Calculated properties

According to WC, Mg2ZnCd3O6 (P1) has a MgZn2O3–MgCd2O3 mixing energy (Cc endmembers as reference) of 11.31 meV atom⁻¹.
According to DFT (LDA), MgZnCdO3 (P1) (remark: doubtful: it includes the strain energy of another functional's geometry) has a MgZn2O3–MgCd2O3 mixing energy (Cc endmembers as reference) of 6.216 meV atom⁻¹.